First-principles data

At the optB88-vdW//rev-vdW-DF2 level, Hf(NH2)Cl2(a) → Hf(NH2)Cl(a) + Cl(a) on HfN(100)-Hf/N (remark: the same calculation in rev-vdW-DF2 missed its lab check) shows an activation barrier from the adsorbed reactant of 0.27 eV.
At the r2SCAN+rVV10//rev-vdW-DF2 level, the reaction chain-C6* → CCCCC* + C* on Al-terminated γ-TiAl(110) (chain-C6: a chain of bare carbon atoms) (remark: the same calculation in rev-vdW-DF2 missed its lab check; the surface itself rearranges; a much lower path may exist; the slab's lower magnetic state isn't used) shows an activation barrier from the adsorbed reactant of 1.57 eV.
According to RPBE//rev-vdW-DF2, the decomposition of surface-bound CHC to surface-bound C2 and hydrogen adatom on Rh(211) has an activation barrier from the adsorbed reactant of 1.13 eV.
At the RPBE//rev-vdW-DF2 level, the reaction MoOF3* → MoF3* + O* on Mo(111) shows an activation barrier from the adsorbed reactant of 0.54 eV.
At the r2SCAN+rVV10//rev-vdW-DF2 level, the decomposition of surface-bound CH3N(CH2)CH2CH(CH3)O to surface-bound CH3N(CH)CH2CH(CH3)O and hydrogen adatom on Ni(111) (remark: the same calculation in rev-vdW-DF2 missed its lab check) shows an activation barrier from the adsorbed reactant of 0.60 eV.
At the rev-vdW-DF2 level, the reaction cyclo[CH2CH2CH2CH2CH2]* → cyclo[CH2CH2CH2CH2CH]* + H* on Si-terminated MnP-type RhSi(011) (axes b < a < c) (remark: this method missed its lab check) shows an activation barrier from the adsorbed reactant of 1.05 eV and an energy of the transition state relative to the gas-phase reactant of 0.55 eV.
At the optB88-vdW//rev-vdW-DF2 level, loss of one F atom from adsorbed SiFN(CH3)2 to the surface, forming SiN(CH3)2* and F*, on Si-terminated WSi2(112) in the tetragonal phase (remark: the same calculation in rev-vdW-DF2 missed its lab check) shows an activation barrier from the adsorbed reactant of 0.83 eV.
At the rev-vdW-DF2 level, CHNH* → HCN* + H* on the Si-terminated (10-11) surface of hexagonal MoSi2 (remark: this method missed its lab check) shows an activation barrier from the adsorbed reactant of 1.27 eV.
According to RPBE//rev-vdW-DF2, the formation of SiHCl2* and H* from SiH2Cl2* on the Ni/Si-terminated NiSi(111) slab at an initial coverage of 2.6 Si* per nm² (1.16 nm² cell) (remark: the reactant is unbound in this method, so this means little) has an activation barrier from the adsorbed reactant of 0.50 eV.
At the rev-vdW-DF2 level, the reaction CCHC* → CHC* + C* on Ru(0001) precovered with 3.9 CN per nm² (1.02 nm² cell) (remark: this method missed its lab check on clean surfaces' barriers; the layer rearranges into a higher form than its reference, and a lower one may exist) shows an activation barrier from the adsorbed reactant of 1.14 eV.
At the optB88-vdW//rev-vdW-DF2 level, the conversion of Al(CH3CH(CH2)CH3)F2(ad) to Al(CH3CH(CH2)CH3)F(ad) + F(ad) on the mixed Al/Co termination of CoAl(110) (remark: the same calculation in rev-vdW-DF2 missed its lab check) shows an activation barrier from the adsorbed reactant of 0.70 eV and an energy of the transition state relative to the gas-phase reactant of -1.31 eV.
According to r2SCAN+rVV10//rev-vdW-DF2, the decomposition of surface-bound W(C2H4)Br to surface-bound W(C2H4) and bromine adatom on W(110) (remark: the same calculation in rev-vdW-DF2 missed its lab check) has an activation barrier from the adsorbed reactant of 0.53 eV.
At the optB88-vdW//rev-vdW-DF2 level, dissociation of adsorbed SiCl2CH3 into SiClCH3* and Cl* on Si-terminated TaSi2(10-12) (remark: the same calculation in rev-vdW-DF2 missed its lab check) shows an activation barrier from the adsorbed reactant of 0.24 eV.
According to optB88-vdW//rev-vdW-DF2, the reaction Ir(EtCp)(cod)* → Ir(cyclo[CCH2CH2CHCHCH2CH2CH])(EtCp)* + H* on Ir(211) (cod: 1,5-cyclooctadiene) (remark: the same calculation in rev-vdW-DF2 missed its lab check) has an activation barrier from the adsorbed reactant of 0.30 eV and an energy of the transition state relative to the gas-phase reactant of -3.86 eV.
According to optB88-vdW//rev-vdW-DF2, the reaction CH3CH2CH2CH2* → CH3CH2CH2CH* + H* on Al-terminated RuAl(100) (remark: the same calculation in rev-vdW-DF2 missed its lab check) has an activation barrier from the adsorbed reactant of 1.95 eV.
According to optB88-vdW//rev-vdW-DF2, Si2H6* dissociation into SiH3SiH2* and H* on Si-terminated C54 TiSi2(111) with 8.8 Si adatoms per nm² (1.36 nm² cell) (remark: the same calculation in rev-vdW-DF2 missed its lab check on clean surfaces' barriers) has an activation barrier from the adsorbed reactant of 0.90 eV, a reverse activation barrier from the separately adsorbed products of 1.45 eV and an energy of the transition state relative to the gas-phase reactant of 0.45 eV.
According to RPBE//rev-vdW-DF2, dissociation of adsorbed SiH3Cl into SiH2Cl* and H* on Si-terminated CoSi2(111) (remark: DFT didn't follow the whole path; the reactant is unbound in this method, so this means little) has an activation barrier from the adsorbed reactant of 0.40 eV.
According to r2SCAN+rVV10//rev-vdW-DF2, the reaction CC(O)CC(CF2)O* → CCCC(CF2)O* + O* on Al-terminated θ-CuAl2(001) (remark: the same calculation in rev-vdW-DF2 missed its lab check; the surface itself rearranges; only an estimate, as no saddle converged) has an activation barrier from the adsorbed reactant of 0.66 eV.
At the RPBE//rev-vdW-DF2 level, the dissociation step Mo(HF)NF4(ad) → MoNF4(ad) + HF(ad) on β-Mo2N(001) with mixed Mo/N termination shows an activation barrier from the adsorbed reactant of 0.03 eV.
According to RPBE//rev-vdW-DF2, the reaction cyclo[CH2CH2CH2CHCH]* → cyclo[CH2CH2CHCHCH]* + H* on N-terminated ε-TaN(10-11) has an activation barrier from the adsorbed reactant of 0.74 eV and an energy of the transition state relative to the gas-phase reactant of 0.03 eV.
At the RPBE//rev-vdW-DF2 level, the elementary step BH2OC(CH3)(CHC(CH3)(O))(ads) → acac(ads) + BH2(ads) on the Cu(111) surface (acac: acetylacetonate) (remark: the reactant is unbound in this method, so this means little) shows an activation barrier from the adsorbed reactant of 1.01 eV.
At the rev-vdW-DF2 level, the reaction AlH(CH3)2Cl* → AlH(CH3)2* + Cl* on Al/Ni-terminated NiAl(110) (remark: this method missed its lab check) shows an activation barrier from the adsorbed reactant of 0.36 eV.
At the rev-vdW-DF2 level, the reaction CCO* → C2* + O* on Pt(111) (remark: this method missed its lab check) shows an activation barrier from the adsorbed reactant of 3.83 eV.
According to rev-vdW-DF2, the reaction HiPr-amd* → iPr-amd* + H* on Co(0001) (HiPr-amd: N,N'-diisopropylacetamidine, iPr-amd: N,N'-diisopropylacetamidinate) (remark: this method missed its lab check) has an activation barrier from the adsorbed reactant of 0.76 eV and an energy of the transition state relative to the gas-phase reactant of -0.74 eV.